Calculations on W-site Rh in amorphous W₅₀Si₂₀N₃₀ (unweighted average over sites) with PBEsol on r2SCAN geometries (remark: not checked against measurements; a learned potential made the glass; other atoms move most in some hops; some hops don't start from their lowest state; sites were chosen for an easy hop of the host's atom) yield an E_m (hop into adjacent W vacancy) of 0.60 eV.
Calculations on W-site Ag in amorphous W₂N (unweighted average over sites) with r²SCAN (remark: not checked against measurements; a learned potential made the glass; some hops end in hardly any well; only 2 sites gave a value; sites were chosen for an easy hop of the host's atom) yield an E_m (hop into adjacent W vacancy) of 0.53 eV and a vacancy-hop activation energy relative to W self-diffusion (migration barrier difference minus binding energy) of -0.91 eV.
With RPBE on r2SCAN geometries, we obtain for W-site Cu in amorphous W₃₆Si₁₄N₅₀ (unweighted average over sites) (remark: not checked against measurements; a learned potential made the glass; the glass settled further at some sites; only 2 sites gave a value; sites were chosen for an easy hop of the host's atom) an E_m (hop into adjacent W vacancy) of 0.35 eV.
With RPBE on r2SCAN geometries, we obtain for W-site Ir in amorphous WN (unweighted average over sites) (remark: not checked against measurements; a learned potential made the glass; sites were chosen for an easy hop of the host's atom) an E_m (hop into adjacent W vacancy) of 0.96 eV.
Calculations on Si on W's site in amorphous WN (mean over sites) with r²SCAN (remark: not checked against measurements; a learned potential made the glass; some hops don't start from their lowest state; sites were chosen for an easy hop of the host's atom) yield an E_m (hop into adjacent W vacancy) of 0.52 eV.
Calculations on W-site K in amorphous WN (unweighted average over sites) with RPBE on r2SCAN geometries (remark: not checked against measurements; a learned potential made the glass; only 1 site gave a value; sites were chosen for an easy hop of the host's atom) yield an E_m (hop into adjacent W vacancy) of 0.28 eV and a vacancy-hop activation energy relative to W self-diffusion (migration barrier difference minus binding energy) of -0.94 eV.
Calculations on W-site Ag in amorphous WN (unweighted average over sites) with r²SCAN (remark: not checked against measurements; a learned potential made the glass; only 2 sites gave a value; sites were chosen for an easy hop of the host's atom) yield an E_m (hop into adjacent W vacancy) of 0.09 eV.
With RPBE on r2SCAN geometries, we obtain for Ta on W's site in amorphous W2N (mean over sites) (remark: not checked against measurements; a learned potential made the glass; some hops don't start from their lowest state; sites were chosen for an easy hop of the host's atom) an E_m (hop into adjacent W vacancy) of 1.21 eV.
Calculations on W-site Sb in amorphous WN (unweighted average over sites) with r²SCAN (remark: not checked against measurements; a learned potential made the glass; only 2 sites gave a value; sites were chosen for an easy hop of the host's atom) yield an E_m (hop into adjacent W vacancy) of 0.61 eV.
With RPBE on r2SCAN geometries, we obtain for W-site Ru in amorphous W₃₆Si₁₄N₅₀ (unweighted average over sites) (remark: not checked against measurements; a learned potential made the glass; other atoms move most in some hops; the glass settled further at some sites; sites were chosen for an easy hop of the host's atom) an E_m (hop into adjacent W vacancy) of 1.05 eV.
Calculations on W-site Cu in amorphous Ru₄₆W₂₈N₂₆ (unweighted average over sites) with PBEsol on r2SCAN geometries (remark: not checked against measurements; a learned potential made the glass; some hops end in hardly any well; only 2 sites gave a value; sites were chosen for an easy hop of the host's atom) yield an E_m (hop into adjacent W vacancy) of 0.54 eV and a vacancy-hop activation energy relative to W self-diffusion (migration barrier difference minus binding energy) of -0.55 eV.
With RPBE on r2SCAN geometries, we obtain for W-site Be in amorphous WN (unweighted average over sites) (remark: not checked against measurements; a learned potential made the glass; only 1 site gave a value; sites were chosen for an easy hop of the host's atom) an E_m (hop into adjacent W vacancy) of 0.41 eV.